We ran PBEsol on Sc₆ZrTa [Pmm2] and found that its density of states within about 0.2 eV of the Fermi level is 1.436 states/eV per atom.

We ran LDA on Cs₂NaTa₃O₉ [P3̄m1] and found that its theoretical smallest direct gap is 1.945 eV.

When In₂Ga₂S₅Se [C2] is calculated with PET-OMat-S+D3(BJ) (machine-learned potential), the formation energy is -0.6 eV per atom.

We ran PBEsol+D3(BJ)+SOC on iridium monoboride (IrB) [Cmcm] and found that its density of states within about 0.2 eV of the Fermi level is 0.118 states/eV per atom.

When MgZn₇Te₈ [I4̄2m] is calculated with PBEsol, the volume is 29 Å³ per atom.

We ran PBEsol on Li₂MgCdP₂ [P4̄m2] and found that its formation energy is -0.6 eV per atom.

When Cu₂CdSiSe₄ [Pmn2₁] is calculated with HSE06, the onset of strong absorption (10 per μm) is 3.046 eV, the reflectance at 589 nm is 24.95 %, the refractive index at 589 nm is 2.985, the extinction coefficient at 589 nm is 0.170, the refractive index at 193 nm is 2.370 and the extinction coefficient at 193 nm is 1.702.

We ran r2SCAN on BaScGeF [P4/nmm] and found that its density is 4.494 g/cm³, its mean distance to the nearest neighbour is 2.703 Å, its lattice constant a is 4.670 Å and its mean distance from the Sc site to its 4 nearest neighbours is 2.722 Å.